With r2SCAN, we obtain for LaMg8Ir4 (I4/mmm) an interband ε_2 at 3 eV of 11 and an interband ε_2 at 5 eV of 5.6.